MgHgSe2 [Pmn21], Cl substituting for Se (next to 1 Hg and 3 Mg), 1 in 16 / SCAN+rVV10 (remark: doubtful: it includes the strain energy of another functional's geometry) / substitutional energy -0.20 eV